Formula, Symmetry, System, Theory, Remark, Result
Ba2ScPbO6, Fm-3m, -, r2SCAN, -, density of states within about 0.4 eV of the Fermi level 0.729 states/eV per atom
ordered InAs0.2Sb0.8, Cm, -, PBEsol, -, volume 33.3 Å³/atom
BaSrZnP2, Cmc21, "(100) surface, 8.5 Å film", HSE06, -, computed band gap 1.27 eV
Ni2AuIn2, P4/mbm, "mercury substitutional on indium (Hg_In), 1-in-12 replacement", HSE06, -, density of states within about 0.4 eV of the Fermi level 0.358 states/eV per atom
Rh6CuAl5, Cmmm, "(010) surface, 18.8-Å-thick slab", r2SCAN+D3(BJ)-ATM, -, computed band gap 0.00 eV
YRu4Sn6, I-42m, "indium substitutional on tin (In_Sn) (site 1 of 2), 1-in-18 replacement", r2SCAN+D3(BJ), -, density of states within about 0.4 eV of the Fermi level 0.620 states/eV per atom
Au2AgZn, R-3m, "(11-20) surface, 7.2-Å-thick slab", SevenNet-l3i5 (machine-learned potential), -, surface energy 0.84 J/m2
Ti2CoIn, C2/m, -, r2SCAN, -, shortest distance between two atoms 2.357 Å
CaCu8As4, I4/m, -, LDA, doubtful: it includes the strain energy of another functional's geometry, formation energy -0.12 eV/atom
β-PtO2, Pnnm, "(100) surface, 13.4 Å film", HISS, doubtful: it includes the strain energy of another functional's geometry, surface energy 2.55 J/m2
KThCuS3, Cmcm, "neutral missing thorium atom (V_Th), 36-atom host supercell", PBEsol, -, mean outward shift of the defect site's first shell of neighbours 0.025 Å; largest shift of a host atom 0.315 Å
YPdTl, P31m, -, HSE06, -, density of states within about 0.4 eV of the Fermi level 0.503 states/eV per atom